DFT results

GeSc4Se8Sn (space group #160); HSE; calculated energy gap 1.28 eV
AgBC4N4 (silver tetracyanoborate) (space group #215), uniaxial strain ∥ [001]: +1.6%; DD-r²SCANH (remark: doubtful: the step to a band edge, which was taken from another method's bands, may not hold here); calculated energy gap 8.55 eV
AsBiCs4O5 (space group #8); DD-RSH-CAM; calculated energy gap 4.96 eV
IrV7 (space group #139); HSE; calculated energy gap 0.00 eV
Al2As3In4P3 (space group #156); HSE; calculated energy gap 1.36 eV
GeP4Pd2Si5 (space group #1); HSE; calculated energy gap 0.36 eV
CaHfO6Pb2 (space group #99); GW (G₀W₀@PBE); calculated energy gap 1.50 eV
AlIn3P2Sb2 (space group #38); N12-SX; calculated energy gap 0.80 eV
Al2As2In3Sb3 (space group #160); r²SCAN (remark: doubtful: the gap is so narrow that the bands may be crossed or inverted); calculated energy gap 0.04 eV
ordered AlP0.75As0.25 (space group #160), cell parameters taken from Ga4P3As; DFT-LDA; calculated energy gap 1.21 eV
BIn3N2P2 (space group #156), at 1.5 GPa; HSE; calculated energy gap 0.00 eV
Cs3NbO4 (space group #44), biaxially strained by +1.5% in the (001) plane; HSE; calculated energy gap 4.74 eV
InLaSe2 (space group #6); HSE (remark: doubtful); calculated energy gap 0.27 eV
As3KMg4 (space group #166); HSE; calculated energy gap 1.54 eV
CdGa4P4Se (space group #160), cell parameters taken from CdGa4As4Se; HSE; calculated energy gap 1.49 eV
Al5Co2Mn (space group #139); DFT-LDA; calculated energy gap 0.00 eV
PdSeSnTe3 (space group #156), biaxially strained by +1.5% in the (0001) plane; DFT-LDA; calculated energy gap 0.00 eV
As4C2O4Se3 (space group #15); r²SCANh; calculated energy gap 1.43 eV
GeScSbTe4 (space group Cm); HSE; calculated energy gap 0.00 eV
Au4Mg3Nb (space group #123), biaxially strained by +2% in the (001) plane; r²SCAN; calculated energy gap 0.00 eV
As3BIn4Sb2 (space group #160); HSE; calculated energy gap 0.00 eV
Ni3V2 (space group #139); r²SCAN; calculated energy gap 0.00 eV
Ag2CuK2PdS4 (space group #8); HSE; calculated energy gap 0.00 eV
Pt3S4Se4Ti (space group #156), at 1 GPa; r²SCAN+D3(BJ); calculated energy gap 0.00 eV
Au2CuPd5 (space group #139), +2.25% [100] uniaxial strain, lateral dimensions fixed; r²SCAN; calculated energy gap 0.00 eV
Pt3In (space group I4/mmm), +0.8% uniaxial strain along [110]; HSE03; calculated energy gap 0.00 eV; vs experiment: unstrained Pt3In (Cu3Au type, Pm-3m): band gap = 0 eV (a metal, no gap)
Zn6SSe2Te3 (space group Pmm2); HSE; calculated energy gap 2.01 eV
Ge3Se2SnTe2 (space group #99); HSE; calculated energy gap 0.57 eV
Mn2NiPd (space group #129); PBEsol+DMFT (remark: not the ground state); calculated energy gap 0.00 eV
NiTiO3 (nickel titanate) (space group #155), 88% unlike-species pairs, R32 ordering; PBEsol+DMFT (remark: not the ground state; doubtful: differences from other cells or methods may come from unequal k-meshes, smearings or other settings); calculated energy gap 2.90 eV
Al3Cu2RhSc3 (space group #189); r²SCAN; calculated energy gap 0.00 eV
2H-silicon carbide (space group #186); HSE06@PBE; calculated energy gap 3.20 eV; vs experiment: band gap = 3.2 eV (2H)